First-principles data

Calculations on amorphous Sb32Te50Se18 with r²SCAN with HSE06's shift (remark: a learned potential made the glass; this method failed a lab check: Tauc gap, between like materials) yield a computed Tauc band gap of 0.650 eV. Calculations on amorphous Si₀.₅₅Al₀.₂₇B₀.₁₁Ti₀.₀₇O₁.₈₁ with r²SCAN with HSE06's shift (remark: a learned potential made the glass) yield a computed Tauc band gap of 4.61 eV and a refractive index n at λ = 633 nm of 1.559. Calculations on amorphous Al₀.₇₃Na₀.₂₇O₁.₂₃ with r²SCAN with HSE06's shift (remark: a learned potential made the glass) yield a computed Tauc band gap of 5.20 eV and a refractive index n at λ = 633 nm of 1.590. With r²SCAN with HSE06's shift, we obtain for amorphous Ti₀.₅La₀.₄₁Zr₀.₀₉O₁.₇₉ (remark: a learned potential made the glass) a computed Tauc band gap of 4.44 eV and a refractive index n at λ = 633 nm of 2.178. With r²SCAN with HSE06's shift, we obtain for amorphous Hf45Si36Mg13Al6 oxide (remark: a learned potential made the glass) a computed Tauc band gap of 5.92 eV and a refractive index n at λ = 633 nm of 1.831. With r²SCAN with HSE06's shift, we obtain for amorphous Hf₀.₇₁Al₀.₁₉Sr₀.₁O₁.₈₁ (remark: a learned potential made the glass) a computed Tauc band gap of 5.56 eV and a refractive index n at λ = 633 nm of 1.990. Calculations on amorphous B₀.₆₉Ca₀.₂₁Si₀.₁O₁.₄₅ with r²SCAN with HSE06's shift (remark: a learned potential made the glass) yield a computed Tauc band gap of 7.13 eV and a refractive index n at λ = 633 nm of 1.564. With r²SCAN with HSE06's shift, we obtain for amorphous Ta₀.₆₈Al₀.₃₂O₂.₁₈ (remark: a learned potential made the glass) a computed Tauc band gap of 4.78 eV and a refractive index n at λ = 633 nm of 2.000. Calculations on amorphous Al58Si42 oxynitride with 25% N with r²SCAN with HSE06's shift (remark: a learned potential made the glass) yield a computed Tauc band gap of 5.48 eV and a refractive index n at λ = 633 nm of 1.719. Calculations on amorphous Al₀.₄Si₀.₂₅P₀.₂Ti₀.₁₅O₁.₉ with r²SCAN with HSE06's shift (remark: a learned potential made the glass) yield a computed Tauc band gap of 4.74 eV and a refractive index n at λ = 633 nm of 1.622. Calculations on amorphous Si50Zr30Hf20 oxide with r²SCAN with HSE06's shift (remark: a learned potential made the glass) yield a computed Tauc band gap of 5.58 eV and a refractive index n at λ = 633 nm of 1.771. Calculations on amorphous hafnium silicon oxynitride (Si/(Hf+Si) = 0.26, N/(N+O) = 0.43) with r²SCAN with HSE06's shift (remark: a learned potential made the glass) yield a computed Tauc band gap of 3.59 eV and a refractive index n at λ = 633 nm of 2.265. With r²SCAN with HSE06's shift, we obtain for amorphous Ge₀.₃₉Te₀.₃₉S₀.₂₂ (remark: a learned potential made the glass; this method failed a lab check: Tauc gap, between like materials) a computed Tauc band gap of 0.621 eV. With r²SCAN with HSE06's shift, we obtain for amorphous La₀.₄Nb₀.₃₆Si₀.₁₇Te₀.₀₇O₁.₉₈ (remark: a learned potential made the glass) a computed Tauc band gap of 4.48 eV and a refractive index n at λ = 633 nm of 2.013. Calculations on amorphous Si₀.₆₆P₀.₂₈Al₀.₀₆O₂.₁₁ with r²SCAN with HSE06's shift (remark: a learned potential made the glass) yield a computed Tauc band gap of 7.67 eV and a refractive index n at λ = 633 nm of 1.472. With r²SCAN with HSE06's shift, we obtain for amorphous Si₀.₆P₀.₃Al₀.₁O₂.₁ (remark: a learned potential made the glass) a computed Tauc band gap of 7.70 eV and a refractive index n at λ = 633 nm of 1.477.